Computed values

optB88-vdW predicts that HfNbTa2Ge2 (hafnium niobium tantalum germanide) (Cmcm, orthorhombic) (at 10 GPa) has a theoretical energy gap of 0.00 eV. hybrid DFT (HSE06) predicts that HfIn3N4 (Pm-3m) (+1.6% biaxial strain in the (110) plane, other dimensions held) has a theoretical energy gap of 0.00 eV.